Simulation summary

## ordered Co3As0.5P0.5 (space group #5), -1.5% (010) biaxial strain
DFT (PBEsol) results
a-axis lattice constant: 12.26 Å
b: 4.459 Å
unit-cell parameter c: 8.642 Å
density: 8.888 g/cm^3
mean nearest-neighbour (NN) spacing: 2.225 Å
minimum first-shell distance around As: 2.248 Å

## In4Ga2As3Sb3 (space group P3m1)
DFT (PBEsol) results
a-axis lattice constant: 4.365 Å
unit-cell parameter c: 21.48 Å
density: 5.569 g/cm^3
mean nearest-neighbour (NN) spacing: 2.633 Å